* Hf3GaN (110) (Cmcm, #63), film thickness 6.4 Å: r²SCAN mean nearest-neighbour distance 2.255 Å, film thickness measured between the outermost atomic centers 5.203 Å, minimum nearest-neighbour distance 2.039 Å